Calculated properties

Y₆WO₁₂ [R3̄, no. 148], uniaxially strained by +1% along [0001]; HSE06; calculated minimum vertical band gap: 4.732 eV; total energy per atom referenced to zero strain: 0.832 meV/atom; tension-positive uniaxial stress: 2.122 GPa
B₆PAs₃Sb₂ [P3m1, no. 156]; GAM; ΔH_f: 0.26 eV atom⁻¹
Hf₆CoGa₂ [P6̄2m, no. 189]; OFR2; cell volume per atom: 18.6 Å3/atom
Hg₉Li [Pmmm, no. 47]; HISS; DOS within ~0.2 eV of E_F: 0.241 states/eV per atom